Computed values

With the study of doping limits (r2SCAN, against HSE06's band edges), we obtain for orthorhombic Cu3AsS4 an n-type pinning energy below the CBM of 0.34 eV and a p-type dopability limit above the valence band edge of -1.13 eV.